First-principles data

crystal  symmetry  system  method  remark  result
extra aluminum atom in a low-density model of amorphous SiO₂  -  charge state q = +1, electron chemical potential at midgap, average over the cells' most stable sites  PBEsol on r2SCAN geometries  not checked against measurements; the glass is a bond-switching model  insertion energy relative to bulk Al 1.07 eV; incorporation energy relative to an isolated Al atom -2.74 eV
titanium disilicide  Cmcm  hydrogen interstitial, energetically most favorable site, gaseous H₂ as the H reservoir  PBEsol on rescaled r2SCAN geometries  not checked against measurements  dissolution energy neglecting zero-point vibrations 0.94 eV; impurity solution energy after r2SCAN zero-point correction 1.00 eV